DFT results

r2SCAN+rVV10 with HSE06 band edges run on Ibam Ba2ZnAs2(110) on P42/mnm MgF2(110) finished: valence offset (film less substrate) = 8.09 eV, conduction offset (film less substrate) = -0.426 eV
r2SCAN+rVV10 with HSE06 band edges run on P21/m TiS3(001) on Fd-3m Si(100), fit 3 finished: valence offset (film less substrate) = -0.103 eV, conduction offset (film less substrate) = -0.132 eV
r2SCAN+rVV10 with HSE06 band edges run on cubic ZrO2(111)/Bi2Se3(0001) junction finished: valence offset (film less substrate) = -1.95 eV, conduction offset (film less substrate) = 2.83 eV
r2SCAN+rVV10 with HSE06 band edges run on P2/c InTaO4(010) on Ima2 Ca2Al2O5(010) finished: valence offset (film less substrate) = -1.04 eV, conduction offset (film less substrate) = -0.965 eV